DFT results

At the r²SCAN level, manganese substituting for titanium (site 2 of 3) in orthorhombic VTi$_{3}$Si$_{4}$ (Pmmm, orthorhombic) (16.7% Mn) (remark: doubtful) shows a net μ$_{spin}$ per cell of 2.277 Bohr magnetons. At the GGA-PBEsol level, Pt substituting for Ni in B20 NiSi (P213) (1 in 16) shows an a-axis lattice constant of 4.498 angstrom, an average distance from the impurity site to the 7 nearest atoms of 2.498 angstrom and a relative variation of the volume per atom of 1.941 %. According to r²SCAN, gallium substituting for indium in tetragonal In$_{2}$Pt$_{8}$As (P4/mmm, tetragonal) (1 in 8) has an a-axis lattice constant of 4.001 angstrom, a length of lattice vector c of 11.18 angstrom, an average distance from the impurity site to the 12 nearest atoms of 2.798 angstrom and a relative variation of the volume per atom of -0.661 %. At the GGA-PBEsol level, the (11-20) surface of trigonal NiCo$_{2}$Si$_{6}$ (P-3m1, trigonal) (5.6 Å film) shows a density of states within about 0.2 eV of the Fermi energy of 0.519 states/eV per atom. At the GGA-PBE level, the (10-10) surface of hexagonal CoTe (P6$_{3}$/mmc, hexagonal) (10.0 Å film) shows a calculated energy gap of 0.00 eV. According to LDA, tetragonal ordered Ba$_{0.5}$Sr$_{0.25}$Ca$_{0.25}$TiO$_{3}$ (I4/mmm, tetragonal) has a Debye temperature from elastic constants of 661.0 K. According to HSE06@PBE, arsenic substituting for oxygen (3-fold site) in orthorhombic ZrGeO$_{4}$ (F222, orthorhombic) (under +1.5% of biaxial strain in the (110) plane (on the ordered crystal's own axes), 1 in 20) (remark: doubtful) has a calculated largest energy gap near the Fermi level of 1.793 eV. According to GGA-PBE, neutral gallium on the phosphorus site (site 1 of 2) in orthorhombic Ga$_{4}$P$_{3}$N (Amm2, orthorhombic) (32-atom cell) has a calculated energy gap between occupied and unoccupied states of 0.000 eV. At the r²SCAN level, orthorhombic Al$_{4}$TaTi (Amm2, orthorhombic) shows a density of states within about 0.2 eV of the Fermi energy of 0.388 states/eV per atom. At the r²SCAN level, a neutral Cu interstitial in YSc5In2N8 (R3m) (48-atom cell) shows a maximum host-atom displacement of 0.399 angstrom. At the GGA-PBE level, the (11-20) surface of PtTe2 (P-3m1) (4.1 Å film) shows a specific surface energy of 0.52 J m⁻². According to HSE06@PBE, sulfur substituting for selenium (next to 3 Sb) in a sheet of Bi$_{2}$Sb$_{4}$Se$_{6}$Te$_{3}$ (1 in 12) (remark: doubtful) has an electron affinity (EA) of 4.65 eV. At the PET-OMat-S (machine-learned potential) level, trigonal InAgAu$_{3}$ (P3m1, trigonal) shows a V/N of 21.0 Å³ per atom. At the HSE06@PBE level, the (111) surface of antifluorite K2PtCl6 (Fm-3m) (17.3 Å film) shows a VBM depth below vacuum of 7.83 eV. At the PBE+D3(BJ) level, double perovskite InAgCs$_{2}$Br$_{6}$ shows a V/N of 33.7 Å³ per atom. At the GGA-PBE level, a neutral C interstitial in rock-salt TaC (Fm-3m) (32-atom cell) shows a maximum host-atom displacement of 0.348 angstrom.